compound & space group & measured & functional & result \\
\hline
4H-SiC & P63mc & C44 163 GPa (4H, 300 K) & GFN1-xTB (tight binding) & elastic constant C44 114.0 GPa \\
CeHgSn & P6$_3$mc & - & GGA-PBEsol & volume 25 Å³ per atom \\
ScInY$_2$O$_6$ & R3 & - & SevenNet-l3i5+D3(BJ) (machine-learned potential) & shear modulus (Hill average) 61.02 GPa; Young's modulus (Hill average) 161.0 GPa; elastic constant C11 267.6 GPa; elastic constant C12 143.0 GPa; elastic constant C13 99.51 GPa; elastic constant C33 172.3 GPa \\
PbP & P4/mmm & - & GGA-PBEsol & density of states within about 0.2 eV of the Fermi level 0.537 states/eV per atom \\